Crystal; Symmetry; Functional; Bulk elastic modulus [GPa]
BiN2SbSr6; Fm-3m, cubic; PET-OMAD-S (machine-learned potential); 51
N2ScV; R-3m, rhombohedral; PET-MAD-S 1.6 (machine-learned potential); 256